According to r²SCAN, a Ti dopant on a B site (Ti_B) in cubic BAs in #216 (net spin 1 μB at charge 0 and 2 μB at charge -1) (remark: such values missed their lab check) has a Franck–Condon relaxation energy in charge state 0 after a vertical transition from charge state -1 of 0.03 eV, a Huang–Rhys factor for lattice relaxation after the charge-state change -1 → 0, evaluated in charge state 0 of 1.0, an effective phonon frequency ħΩ for charge state 0 in the 0/-1 configuration coordinate diagram of 27 meV, a Franck–Condon relaxation energy in charge state -1 after a vertical transition from charge state 0 of 0.03 eV, a Huang–Rhys factor for lattice relaxation after the charge-state change 0 → -1, evaluated in charge state -1 of 1.0 and an effective phonon frequency ħΩ for charge state -1 in the 0/-1 configuration coordinate diagram of 27 meV.
According to rev-vdW-DF2, atomic H adsorbed on Ir(211) precovered with 1.6 (MeCp) per nm² (1.82 nm² cell) (remark: this method missed its lab check on clean surfaces; the clean surface's cell may differ in width) has an adsorption energy penalty vs. the clean surface (positive = weaker binding) of 0.01 eV.
At the r²SCAN level, one H sitting in an O vacancy of amorphous In-Al oxide having In:Al = 2:1 (mean over sites, Fermi level at the conduction band minimum, against ½O2 and ½H2) (remark: a learned potential made the glass; not checked against measurements; some of its traps are shallow in r2SCAN, and may ionise in a larger cell; at some sites another trap is over 1 eV lower) shows a defect formation energy, q = -1 of 4.90 eV.
According to rev-vdW-DF2, reaction of adsorbed Pt(acac) with adsorbed O to give adsorbed Pt(CH3C(O)CHC(CH2)O) and adsorbed OH on Pt(111) (acac: acetylacetonate) (remark: this method missed its lab check; the barrier may be too low, as DFT didn't follow the whole path) has an Ea relative to separately adsorbed reactants of 1.06 eV.
At the LAK on r²SCAN geometries level, an In atom (bonded to 6 O; 2.95 Å from the defect) at interstitial H (charge +1; as a hydroxyl; nearest metals Zn at 2.5 Å, Zn at 2.5 Å, In at 2.7 Å, In at 3.0 Å and In at 3.0 Å) in indium zinc oxide (amorphous, 1 In per 1 Zn) (remark: such values missed their lab check, which had only other elements; a learned potential made the glass) shows a ¹¹⁵In C_Q of -175 MHz.
According to B3LYP-D4/C-PCM, the intermediate in the aqueous cleavage of the Ge-F bond of Ge(OH)3-F by HF2⁻ (3 further explicit waters, etchant at 1 mol/L, associative path; at this point: adduct) has a r(Ge–F_leaving) of 1.850 angstrom.
At the RPBE//rev-vdW-DF2 level, the reaction Al(CH3)ClI* → AlClI* + CH3* on Al/Cu-terminated η2-CuAl(001) (axes b < c < a) (remark: this method puts whole depositions too far uphill) shows an energy change of the surface reaction, each species adsorbed on its own of 0.31 eV.
According to r²SCAN+rVV10, the reaction W-O + HCl → W-Cl + H-O of one molecule with one W-O bond in WO3 glass (at one 1.7 Å bond picked for a low transition state, with the attacked W bonded to 5 O, and the leaving O to 1 W) (remark: not checked against measurements; a learned potential made the glass; its cells are open ones, with large voids; the search is unsure in glasses with a metal) has a pre-reaction complex (PRC) formation energy from the free gas molecule and the empty glass host of -0.42 eV.
At the rev-vdW-DF2 level, the band of the bend of OH bonded to Si (mixed with the Si-O stretch of OH bonded to Si; motion of the slab's own bonds; the 3rd highest in wavenumber of 3 such; 2 modes per cell) at the reacting site before the step O-H* + SiMe3(NC4H8) → O-SiMe2(NC4H8)* + CH4 on amorphous SiO2 with 4.1 OH per nm² (1.5 nm² cell) (remark: such values missed their lab check in r2SCAN+rVV10; one small patch, and a learned potential made the glass) shows an intensity-weighted mean harmonic frequency of 846 cm^-1.
At the r²SCAN level, a N dopant on an O site complexed with an O vacancy (N_O–V_O) in rhombohedral perovskite LaAlO3 (charge +3, C1 symmetry, further mode above the host's phonon bands: the highest of 3, largest on an O with 2 Al and 3 La as neighbours) shows a harmonic frequency ω of 862 cm^-1.
According to HSE06 on r²SCAN geometries, an O atom (bonded to 4 In; 2.89 Å from the defect) at interstitial H (charge -1; as a hydroxyl; nearest metals In at 2.4 Å, Ga at 2.4 Å, In at 2.6 Å, In at 2.6 Å and In at 3.1 Å) in amorphous In-Ga oxide (In:Ga = 2:1) (remark: such values missed their lab check; a learned potential made the glass; metals trap two of the electrons, and in HSE06 such forms are almost never as stable as charge +1; includes a lasting rearrangement of the glass; the sign means little, as η is near 1) has a ¹⁷O QCC (C_Q) of 2.97 MHz.
At the DD-PBE0 on HSE06 geometries level, a Si dopant on a Zr site complexed with a Si dopant on a Zr site (Si_Zr–Si_Zr) in monoclinic ZrO2 (charge -1, spin 1/2, about C1 symmetry, nucleus: Zr with 7 O at 2.03 to 2.31 Å, 5.79 Å from the atom with the most spin) (remark: not checked against measurements; this charge is never the stable one) shows a quadrupolar coupling constant of ⁹¹Zr of -26.8 MHz.
At the r²SCAN level, an additional F atom in a-Ru37Ta37N26 (in one cell, at the highest saddle of the easiest endless path, with nearby atoms Ta 2.09, Ta 2.17, N 2.40 Å away) (remark: a learned potential made the glass) shows a q_Bader(F) of -0.77 e, an approx. partial volume V_F of 10.3 Å3 and a maximum atomic displacement in the host (occurring for N) of 1.12 angstrom.
At the PBEsol on r²SCAN geometries level, interstitial W in TiSi in Pnma (remark: not checked against measurements; it pushes an atom of Si off its site) shows a dissolution energy of W, referenced to bulk W of 5.72 eV.
At the ωB97M-V//ωB97X-D3(BJ) level, the homogeneous gas reaction in which AlH(C2H5)2 and SiH4 swap ligands to yield AlH2(C2H5) and SiH3CH2CH3 shows a transmission coefficient κ (Eckart tunneling, highest TS, 100 °C) of 1.1, a transmission coefficient κ (Eckart tunneling, highest TS, 200 °C) of 1.1, a transmission coefficient κ (Eckart tunneling, highest TS, 300 °C) of 1 and a transmission coefficient κ (Eckart tunneling, highest TS, 400 °C) of 1.
According to r²SCAN+rVV10, the reaction CH3* + H* → CH4(g) (recombinative desorption) at two bonded surface atoms (Al-CH3 and Sb-H) on otherwise bare AlSb(110) (1.61 nm² cell) has a transition-state interatomic distance of the C–H bond made in the reaction of 1.61 angstrom, a transition-state interatomic distance of the Al–C bond broken in the reaction of 2.09 angstrom, a transition-state interatomic distance of the Sb–H bond broken in the reaction of 2.00 angstrom and a lower bound on the TS imaginary frequency of 998 cm^-1.
At the vdW-DF2 level, GaEt3 adsorbed on θ-TaN(0001), with a full layer of NH in the places of the next N (coverage 1.12 per nm², intact) (remark: not checked against measurements; an idealized termination) shows an adsorption energy E_ads (negative = exothermic) of -0.76 eV.
According to RPBE-D3//r²SCAN+rVV10, hexafluorobutadiene adsorbed on aminated monoclinic HfO2(001), with 3.8 bridging NH2 and 3.8 bridging OH per nm² (coverage 0.95 per nm², reacted: split into C4F5 (on O) and F (on Hf), 1 C-F bond opened) (remark: not checked against measurements; the surface is metastable, as it has a lower form; other products may be lower) has a ΔE_ads, reactive, from the gas phase (exothermic < 0) of -1.74 eV.
According to DD-PBE0 on HSE06 geometries, a Si dopant on an Al site complexed with a N vacancy (Si_Al–V_N) in wurtzite AlN in #186 (charge +1, spin 1/2, about Cs symmetry, nucleus: Al with 3 N at 1.88 to 1.90 Å, 3.19 Å from the atom with the most spin, mean of 2 alike) has a ²⁷Al nuclear quadrupole coupling constant (NQCC) of 10.6 MHz and a net spin within the atom's Voronoi cell of 0.113 electrons.
At the r²SCAN level, an O atom (bonded to 3 In; to 4 In without the defect; 3.09 Å from the defect) at an O vacancy holding two H (charge 0; as two H on metals; the missing O was bonded to 1 In, 2 Ga and 1 Zn; nearest metals Ga at 1.7 Å, Zn at 1.8 Å, In at 2.2 Å, Ga at 3.1 Å and In at 3.7 Å) in amorphous indium gallium zinc oxide with an atomic ratio of In:Ga:Zn = 2:1:1 (remark: not checked against measurements; a learned potential made the glass; with the core hole its sign may differ) shows an initial-state chemical shift of the O 1s binding energy from its mean in the defect-free film of -0.49 eV and a defect-induced initial-state shift in the O 1s binding energy of the same atom of -0.31 eV.
At the HSE06 on r²SCAN+rVV10 geometries level, wurtzite AlN with 16.7% Zn and 16.7% Ti on the cation sublattice ((0001) film at +1% biaxial strain, one quasi-random Al32Zn8Ti8N48 cell, lowest unconstrained path found for polarization reversal in 48 formula units) shows a calculated energy gap (at the transition state) of 2.1 eV.
At the r²SCAN level, an In atom (neighbours O at 2.06, 2.11, 2.16, 2.17 and 2.33 Å; nearest metal Ga at 3.11 Å; 4.69 Å from the defect) at an O vacancy holding one H (charge 0; as H on metal; the missing O was bonded to 2 Ga and 2 Zn; nearest metals Zn at 2.0 Å, Zn at 2.1 Å, Ga at 2.1 Å, Ga at 2.3 Å and Zn at 3.1 Å) in amorphous indium gallium zinc oxide with an atomic ratio of In:Ga:Zn = 1:3:6 (remark: a learned potential made the glass; this form is never the stable one in HSE06) shows a s-orbital spin population in the atom's PAW sphere of 0.004 electrons, a p-electron spin moment of the atom within its PAW sphere of 0.003 electrons and an on-site d spin population (PAW sphere) of 0.001 electrons.
According to HSE, a Sn dopant on an Y site (Sn_Y) in cubic Y2O3 in #206 (on the Y site with 6 O neighbours at a mean 2.28 Å, net spin 1 μB at charge 0 and 0 μB at charge -1) (remark: one charge is never the lowest (negative U); such values missed their lab check) has a PL band width W(0 K) for electron capture by the 0 state of 0.53 eV.
According to BEEF-vdW on rev-vdW-DF2 geometries, an ordered monolayer of the phosphonic acid C12H27O3P (R-PO(OH)2 → RPO3* + H2, R = dodecyl) on clean Al(111) (4.15 molecules per nm², 2 per cell) (remark: not checked against measurements; a thicker slab binds a little more weakly) has a reaction energy per molecule relative to the uncoated surface and gas-phase molecules (negative = favorable) of -3.77 eV.
At the r²SCAN+rVV10 level, Mg/W co-substituted AlN in the layered hexagonal phase, kept flat, with cation-site fractions of 12.5% and 4.17%, respectively (stress-free, one quasi-random Al40Mg6W2N48 cell) shows a cell volume normalised by the number of cation sites of 20.13 Å3 and a c/a lattice parameter ratio of 1.258.
At the PBE0-D3(BJ)//ωB97X-D3(BJ) level, gaseous VCpF⁻ (quintet, anion of: (cyclopentadienyl)fluorovanadium) (remark: the singlet is spin-contaminated, so the true gap may differ much; a ground state's spin is unsure; the ion is at best metastable) shows an electronic energy of the S = 0 state relative to the S = 2 state of 0.61 eV.
According to HSE, polar o-Hf0.5Zr0.5O2 co-doped on the cation sublattice with Ba (3.12%) and W (3.12%) (stress-free, one quasi-random Hf15Zr15BaWO64 cell, single domain, axis 1 the long one and 3 along the polarization as counted from fluorite) (remark: not checked against measurements) has an e33 piezoelectric coefficient of -2.05 C/m², an e31 piezoelectric coefficient of -3.79 C/m², an e32 piezoelectric coefficient of -2.05 C/m², an e15 piezoelectric coefficient of -0.55 C/m² and an e24 piezoelectric coefficient of 0.54 C/m².
At the rev-vdW-DF2 level, N2H4 on Ru(0001) with 2.9 preadsorbed PF3 per nm² (1.02 nm² cell) shows a nearest surface Ru distance from adsorbate N of 2.19 angstrom, a N–H bond length in the adsorbate of 1.03 angstrom and an adsorbate N–N bond length of 1.48 angstrom.
According to r²SCAN, an O atom (bonded to 1 In and 4 Zn; to 4 Zn without the defect; 3.81 Å from the defect) at an O vacancy holding one H (charge -1; as H on metal; the missing O was bonded to 2 In and 2 Zn; nearest metals Zn at 1.8 Å, In at 2.3 Å, In at 2.4 Å, Zn at 2.7 Å and Zn at 3.6 Å) in indium zinc oxide (amorphous, 1 In per 5 Zn) (remark: such values missed their lab check; a learned potential made the glass; it may ionize in a larger cell; metals trap two of the electrons, and in HSE06 such forms are almost never as stable as charge +1) has a ¹⁷O QCC (C_Q) of 2.81 MHz and a ηQ of 0.24.
According to GGA-PBEsol, rock salt-type ZnO:Li,Y (25% Li, 25% Y, relative to all cations) (stress-free, one quasi-random Zn24Li12Y12O48 cell) (remark: not checked against measurements) has a cell parameter a of 4.421 angstrom.
At the r²SCAN level, interstitial Ar (Ar_i) in TaC in #225 (another low site, Ar takes a site of C and pushes that atom out, Ar next to 6 Ta and 6 C, host C displaced off the lattice sites, 0.40 Å from the nearest ideal C site) shows a shortest Ar-Ta interatomic distance of 2.39 angstrom and a shortest Ar-C interatomic distance of 2.43 angstrom.
At the HSE06 on r²SCAN geometries level, an O atom (bonded to 2 In, 1 Ga and 1 Zn; to 3 In and 1 Ga without the defect; 2.76 Å from the defect) at an O vacancy holding one H (charge +1; as H on metal; the missing O was bonded to 2 In and 1 Ga; nearest metals Ga at 1.8 Å, In at 2.5 Å, In at 2.5 Å, Zn at 3.2 Å and In at 3.6 Å) in amorphous In-Ga-Zn oxide (In:Ga:Zn = 5:1:6) (remark: such values missed their lab check; a learned potential made the glass) shows a ¹⁷O QCC (C_Q) of -4.37 MHz.